formula  space group  method  net spin moment [μ_B/atom]
tetragonal FeMnV2  P4/mmm  r²SCAN  0.2